First-principles data

| crystal | symmetry | case | functional | remark | γ_surf [J/m^2] |
|---|---|---|---|---|---|
| Sc₄As₃Se | Cmmm, orthorhombic | (2 0 1) surface | r²SCAN | - | 0.67 |
| Hf₃Co₈Ga | R-3m, rhombohedral | (0001) surface | r²SCAN | - | 2.18 |
| AgZn2InTe4 | I-4 | (102) surface | r²SCAN | may be polar | 0.39 |
| C40 tantalum disilicide | - | (21-31) surface | r²SCAN | - | 2.28 |
| KNaBi₂Ti₄O₁₂ | R3, rhombohedral | (10-10) surface | r²SCAN | - | 0.97 |
| Sr₂₃Hf₄VO₃₂ | Cmmm, orthorhombic | (1 1 0) surface | r²SCAN | may be polar | 0.65 |
| PbSn₄Te₅ | I4/mmm, tetragonal | (1 1 2) surface | r²SCAN+rVV10 | - | 0.34 |
| Hg4BeSe5 | I-4 | (110) surface | r²SCAN | - | 0.30 |